First-principles data

* InGaZnO₄ (amorphous), Ga atom (neighbours O at 1.82, 1.86 and 1.87 Å; H at 1.60 Å; nearest metal Ga at 3.14 Å; 1.6 Å from the defect) at an O vacancy holding two H (charge 0; as two H on metals; the missing O was bonded to 1 In, 1 Ga and 1 Zn; nearest metals Ga at 1.8 Å, Zn at 2.2 Å, In at 2.3 Å, Zn at 2.8 Å and Ga at 3.6 Å): HSE06 ΔSCF on r²SCAN geometries (remark: not checked against measurements; a learned potential made the glass; includes a lasting rearrangement of the glass) ΔE_B(Ga 2p) with respect to the pristine-film Ga average 0.27 eV